Calculated properties

| Crystal | Symmetry | System | Theory | Remark | Formation energy [eV] |
|---|---|---|---|---|---|
| double perovskite Ba2MgWO6 | Fm-3m | neutral O vacancy, 30-atom cell, from the pure elements | r2SCAN | doubtful: it includes the strain energy of another functional's geometry | 6.67 |
| ordered Sc0.6In0.4N | C2/m, no. 12 | neutral interstitial O, relative to the pure elements, supercell of 30 atoms | r2SCAN | doubtful: it includes the strain energy of another functional's geometry | 1.00 |
| Ge3Ti5 | P63/mcm, no. 193 | neutral vacant Ti site (8-fold site), germanium-rich, 32 atoms/cell | r2SCAN | - | 1.21 |
| ordered Sn0.25Ge0.375Si0.375 | P1, no. 1 | neutral Ge-on-Sn antisite (next to 2 Ge, 1 Si and 1 Sn), relative to the pure elements, supercell of 32 atoms | PBEsol | - | -0.13 |
| Ti4CN3 | Pmmm | neutral C-on-N antisite (site 1 of 2), 32-atom cell, from the pure elements | PET-OMAD-S (machine-learned potential) | - | 1.87 |
| ordered AlAs0.5Sb0.5 | P3m1, no. 156 | neutral As self-interstitial, relative to the pure elements, supercell of 48 atoms | PBEsol+D3(BJ) | doubtful: it includes the strain energy of another functional's geometry | 1.59 |
| C3Si3N8 | Pm | neutral Si-on-C antisite (site 1 of 3), 42-atom cell, from the pure elements | PBEsol | doubtful | -4.15 |
| CdS6Sn5 | Pm, no. 6 | neutral S-on-Sn antisite (site 3 of 5), relative to the pure elements, supercell of 24 atoms | r2SCAN | doubtful: it includes the strain energy of another functional's geometry | 1.74 |
| Ge2Nb | P3212, no. 153 | neutral vacant Ge site, niobium-rich, 27 atoms/cell | PBEsol | - | 1.33 |
| ordered WGe0.5Si1.5 | Cmmm, no. 65 | neutral vacant W site (next to 10 Si), relative to the pure elements, supercell of 24 atoms | PBE | doubtful: it includes the strain energy of another functional's geometry | 3.22 |
| Mo2Ta2S7Se | P3m1 | neutral Mo vacancy (site 2 of 2), 36-atom cell, from the pure elements | LDA | doubtful: it includes the strain energy of another functional's geometry | 6.30 |
| ordered W0.25Mo0.75S2 | Pmm2, no. 25 | neutral vacant S site (site 4 of 4), relative to the pure elements, supercell of 24 atoms | r2SCAN+D3(BJ) | - | 3.40 |
| CGeSi2 | P3m1, no. 156 | neutral vacant Si site (4-fold site), relative to the pure elements, supercell of 36 atoms | PBEsol | - | -1.63 |
| RuNiAl3 | I4mm | neutral Ru-on-Ni antisite, 25-atom cell, from the pure elements | PBE | - | -0.24 |
| C2GeSi2Sn | P3m1, no. 156 | neutral Si-on-Sn antisite, relative to the pure elements, supercell of 24 atoms | AM05 | doubtful: it includes the strain energy of another functional's geometry | -1.22 |
| Al2In3N6Sc | P3m1, no. 156 | neutral vacant N site (site 2 of 6), relative to the pure elements, supercell of 36 atoms | PBE | doubtful: it includes the strain energy of another functional's geometry | 1.76 |
| ordered Ta0.5Nb0.5N | Cm, no. 8 | neutral vacant Ta site (3-fold site), relative to the pure elements, supercell of 24 atoms | PBEsol | doubtful: it includes the strain energy of another functional's geometry | 4.82 |
| Bi2O2Se | I4/mmm | neutral Se vacancy, 25-atom cell, from the pure elements | PBEsol | - | 2.62 |
| Hf3Sn3N8 | R-3m | neutral N vacancy (next to 3 Hf and 1 Sn), 28-atom cell, from the pure elements | PET-OMat-S (machine-learned potential) | - | 2.18 |
| ordered W0.4Mo0.6N | P-6m2, no. 187 | neutral vacant Mo site (site 1 of 2), relative to the pure elements, supercell of 40 atoms | LAK | doubtful: it includes the strain energy of another functional's geometry | -1.43 |
| HfS8Sn3 | R-3m, no. 166 | neutral vacant Sn site, relative to the pure elements, supercell of 24 atoms | rev-vdW-DF2 | doubtful: it includes the strain energy of another functional's geometry | 2.16 |
| ordered ZrSe0.5Te1.5 | P3m1, no. 156 | neutral vacant Te site (site 1 of 3), relative to the pure elements, supercell of 24 atoms | PBE+D3(BJ) | - | 2.03 |
| Ir3SnO8 | P2/m | neutral N interstitial, 24-atom cell, from the pure elements | MACE-MPA-0 (machine-learned potential) | - | 3.89 |
| costibite CoSSb | - | neutral S-on-Sb antisite, relative to the pure elements, supercell of 24 atoms | r2SCAN | doubtful: it includes the strain energy of another functional's geometry | 0.14 |